{"formula": "nickel germanide", "sg": "F-43m, no. 216", "xc": "PBE", "mean density of states in a window of roughly ±0.2 eV centred on E_F [states/eV per atom]": 0.545, "mean magnitude of the group velocity on the Fermi surface [10⁵ m/s]": 7.597, "total-energy difference E − E_Pnma [meV/atom]": 578.9}
{"formula": "In5N2P3", "sg": "Cm, no. 8", "case": "biaxially strained by -1% in the (11-20) plane", "xc": "BLYP", "mean density of states in a window of roughly ±0.2 eV centred on E_F [states/eV per atom]": 0.086}